First-principles data

| compound | space group | case | theory | remark | result |
|---|---|---|---|---|---|
| wurtzite GaN | P63mc | As on N's site next to interstitial N, net spin 1 μB at charge +2 and 0 μB at charge +1 | DD-r2SCAN + one-dimensional multiphonon theory with HSE06 coupling | it has rearranged away from the named sites; one charge is never the lowest (negative U); the pair isn't bound at some charges; other routes probably dominate; depends on where the coupling is taken; such values missed their lab check badly, and real capture can be far faster | direct NMP electron capture cross section, 300 K, charge state +2 7.8e-23 cm² |
| monoclinic InGaZnO4 | #10 | Mg–N complex (Mg(Zn)–N(O)), with its cations ordered, on the O site with 2 Ga + 2 Zn neighbours at a mean 2.03 Å, net spin 1 μB at charge +2 and 0 μB at charge +1, in a metastable form at charge +2 | HSE06 + one-dimensional multiphonon theory | one charge is never the lowest (negative U); the pair isn't bound at some charges; such values missed their lab check badly, and real capture can be far faster | direct nonradiative multiphonon hole capture cross section at T = 300 K, initial charge state +1 1.8e-18 cm²; direct nonradiative multiphonon hole capture cross section at T = 150 K, initial charge state +1 1.6e-19 cm²; direct nonradiative multiphonon hole capture cross section at T = 450 K, initial charge state +1 5.3e-18 cm²; direct multiphonon rate coefficient for hole capture at T = 300 K into the defect with initial charge q = +1 1.5e-11 cm³/s; Ea(σp) near 300 K, q = +1 before capture 0.08 eV |
| cubic GaAs | - | B–vacancy complex (B(Ga)–V(As)), net spin 0 μB at charge +1 and 1 μB at charge 0, in a metastable form at charge 0 | DD-r2SCAN + one-dimensional multiphonon theory with HSE06 coupling | from an extrapolated curve; other routes probably dominate; such values missed their lab check badly, and real capture can be far faster | direct nonradiative multiphonon hole capture cross section at T = 300 K, initial charge state 0 2.6e-21 cm² |
| baddeleyite-type HfO2 | - | C–vacancy complex (C(O)–V(O)), on the O site with 4 Hf neighbours at a mean 2.20 Å and the O site with 4 Hf neighbours at a mean 2.20 Å, net spin 1 μB at charge -1 and 0 μB at charge -2, in a metastable form at charge -1 | DD-r2SCAN + one-dimensional multiphonon theory with HSE06 coupling | such values missed their lab check badly, and real capture can be far faster | direct NMP electron capture cross section, 300 K, charge state -1 1.8e-18 cm² |
| alpha-Al2O3 | - | Ge–vacancy complex (Ge(Al)–V(O)), net spin 1 μB at charge -2 and 0 μB at charge -3 | HSE06 + one-dimensional multiphonon theory | the same atoms are lower as another defect; such values missed their lab check badly, and real capture can be far faster | direct NMP electron capture cross section, 300 K, charge state -2 1.3e-19 cm²; direct NMP electron capture cross section, 150 K, charge state -2 1.1e-20 cm²; direct NMP electron capture cross section, 450 K, charge state -2 3.7e-19 cm²; Cn (300 K, direct multiphonon capture, defect charge q = -2 before capture) 2.4e-12 cm³/s; Eσ for electron capture near 300 K, initial charge state q = -2 0.08 eV |
| rutile TiO2 | P42/mnm | Mo on Ti's site, net spin 2 μB at charge 0 and 3 μB at charge -1, in a metastable form at charge 0 | DD-r2SCAN + one-dimensional multiphonon theory with HSE06 coupling | the carrier changes its orbital on the way; depends on the cell's size; from an extrapolated curve; other routes probably dominate; such values missed their lab check badly, and real capture can be far faster | direct NMP electron capture cross section, 300 K, charge state 0 1.3e-17 cm² |
| alpha-quartz SiO2 | - | Al–F complex (Al(Si)–F(i)), net spin 1 μB at charge -1 and 0 μB at charge -2 | r2SCAN + one-dimensional multiphonon theory with HSE06 coupling | it has rearranged away from the named sites; the pair isn't bound at some charges; the repulsion is overstated; such values missed their lab check badly, and real capture can be far faster | direct NMP electron capture cross section, 300 K, charge state -1 1.5e-24 cm² |